DFT results

| formula | space group | system | method | remark | result |
|---|---|---|---|---|---|
| NaPbI3 | Pm-3m | - | DFT-r2SCAN | - | hole effective mass m$_h$* harmonically averaged over directions 0.147 m0 |
| tetragonal SnHfSr$_2$O$_6$ | I4/m | uniaxially strained by -3% along [110] | vdW-DF | doubtful | hole effective mass m$_h$* harmonically averaged over directions 2.117 m0 |
| trigonal AlGaP$_2$ | P3m1 | (11$\bar{2}$0) biaxial strain, ε = +1.2% | DFT (LDA) | - | hole effective mass m$_h$* harmonically averaged over directions 0.295 m0; strain energy 3.364 meV/atom; average of the two in-plane principal stresses (tension taken as positive) 2.233 GPa |
| tetragonal Sn$_2$PbCaO$_6$ | P4/mmm | - | DFT-PBE | doubtful | hole effective mass m$_h$* harmonically averaged over directions 1.753 m0 |
| TlPbI2Br | P21/m | - | GLLB-SC | - | hole effective mass m$_h$* harmonically averaged over directions 0.407 m0 |
| rhombohedral GaSc$_4$N$_5$ | R$\bar{3}$m | cell parameters taken from Sc$_4$InN$_5$ | DFT (LDA) | - | hole effective mass m$_h$* harmonically averaged over directions 0.651 m0 |
| rhombohedral Ga$_3$BP$_4$ | R3m | - | DFT (LDA) | - | hole effective mass m$_h$* harmonically averaged over directions 0.224 m0 |
| orthorhombic SnTiPb$_2$O$_6$ | Pmm2 | - | revPBE | - | hole effective mass m$_h$* harmonically averaged over directions 0.625 m0 |
| monoclinic TaInCl$_8$ | P2 | - | r2SCAN+rVV10 | doubtful | hole effective mass m$_h$* harmonically averaged over directions 3.545 m0 |
| trigonal TiHfS$_4$ | P$\bar{3}$m1 | uniaxially strained by +1.2% along [0001] | optB88-vdW | - | hole effective mass m$_h$* harmonically averaged over directions 0.300 m0; strain energy 0.402 meV/atom; stress along the uniaxial loading direction (positive for tension) 0.484 GPa |
| orthorhombic Al$_4$P$_2$AsSb | Pmm2 | - | GLLB-SC | doubtful | hole effective mass m$_h$* harmonically averaged over directions 0.393 m0 |
| tetragonal Sn$_3$La$_2$Na$_2$O$_{10}$ | I4/mmm | - | r2SCAN+D3(BJ) | doubtful | hole effective mass m$_h$* harmonically averaged over directions 2.939 m0 |
| tetragonal TiMg$_2$O$_4$ | - | (001) biaxial strain, ε = -1.5% | AM05 | - | hole effective mass m$_h$* harmonically averaged over directions 1.937 m0; strain energy 3.295 meV/atom; average of the two in-plane principal stresses (tension taken as positive) -3.118 GPa |
| monoclinic MoZrO$_5$ | Pm | (010) biaxial strain, ε = +1% | DFT-PBE | - | hole effective mass m$_h$* harmonically averaged over directions 1.983 m0; strain energy 2.061 meV/atom; average of the two in-plane principal stresses (tension taken as positive) 2.620 GPa |
| rhombohedral AlB$_3$N$_4$ | R3m | at 3 GPa | LAK | - | hole effective mass m$_h$* harmonically averaged over directions 0.876 m0 |
| tetragonal Zr$_3$PbBa$_2$O$_9$ | P4/mmm | - | DFT-PBEsol | doubtful | hole effective mass m$_h$* harmonically averaged over directions 1.627 m0 |